Calculated properties

Within HSEsol, Cd substituting for Ga (6-fold site) in Ga2GeO5 in Pnnm (1 in 8) (remark: doubtful) is found to have a calculated largest eigenvalue gap in the neighborhood of the Fermi level of 3.341 eV, a net spin magnetization integrated over the cell of 0.000 μ_B and a largest local spin magnetic moment μ_spin of 0.000 μ_B.

Within SOGGA11, Pd substituting for Au in CaY2Au2CuIn3 in Cm (1 in 6) (remark: doubtful: it includes the strain energy of another functional's geometry) is found to have an energy of substitution of 0.03 eV.

The (010) surface of Zr2NiS4 in Cm (5.5 Å film) was studied in r2SCAN, where its ionisation energy equals 4.67 eV.

The (11-20) facet of rhombohedral ZnSe (zinc selenide) in R3m, #160 (4.0 Å film) was studied in HSE06, where its ionisation energy equals 6.61 eV. In experiments on ZnSe (phase not stated), the ionisation energy is 6.82 eV (photothreshold).

The (110) facet of orthorhombic TiVO4 (titanium vanadium oxide) in C2221, #20 (9.2 Å film) was studied in r2SCAN+D3(BJ) (remark: doubtful: it includes the strain energy of another functional's geometry), where its specific surface energy equals 1.02 J/m².

Within PBEsol, the neutral Co vacancy (V(Co)) in tetragonal Co-Al compound CoAl2 in P4/mmm, #123 (24-atom cell, Al-rich) is found to have a defect formation energy of 0.79 eV.

Within optB88-vdW, orthorhombic Y-Pt-Ga compound YPtGa4 in Cmcm, #63 (remark: doubtful: it includes the strain energy of another functional's geometry) is found to have a formation energy per atom of -0.62 eV per atom.

Within r2SCAN, a Si-on-W substitution (Si(W)) in monoclinic ZnWO4 (1 in 4) is found to have a net spin magnetization integrated over the cell of 2 μ_B and a largest local spin magnetic moment μ_spin of 0.711 μ_B.

Within r2SCAN+rVV10, the neutral Zr vacancy (V(Zr)) (next to 6 Te) in trigonal Zr3Se2Te4 in P-3m1, #164 (36-atom cell, from the pure elements) (remark: doubtful: it includes the strain energy of another functional's geometry) is found to have a defect formation energy of 5.42 eV.

Within SOGGA, the (001) facet of tetragonal NiBi2O6 (nickel bismuth oxide) in P42/mnm, #136 (9.8 Å film) is found to have a net magnetization of 0.05 μ_B/atom.

the orthorhombic Sc-Zr-Bi compound ScZr2Bi(001) surface in Cmcm, #63 (8.5 Å film) was studied in r2SCAN+SOC, where its calculated band gap Eg equals 0.00 eV.

Within PET-MAD-S 1.6 (machine-learned potential), tetragonal BeAg2SnTe4 (beryllium silver tin telluride) in I-42m, #121 is found to have a min. optical phonon freq. at Γ (imag. as negative) of 49.25 1/cm.

Cu substituting for Au in AuAg2Sn in I-4m2 (1 in 8) was studied in PBEsol, where its near-Fermi-level density of states (DOS, window half-width ≈ 0.4 eV) equals 0.261 states/eV per atom.

A neutral O vacancy (site 1 of 6) in Sr4Hf3TiO12 in P-1 (40-atom cell, from the pure elements) was studied in PBEsol, where its defect formation energy equals 6.59 eV.

A La-on-Y substitution (La(Y)) (site 2 of 4) in orthorhombic Y-Cu-Sn compound Y4CuSn8 in Pmm2, #25 (1 in 8) was studied in r2SCAN, where its energy of substitution equals -0.06 eV.

A (110) film of Sc5GeS4 (about 12 Å thick ({210} on the underlying cubic axes), with Lu for the outermost Sc) was studied in PBEsol, where its near-Fermi-level density of states (DOS, window half-width ≈ 0.2 eV) equals 0.467 states/eV per atom.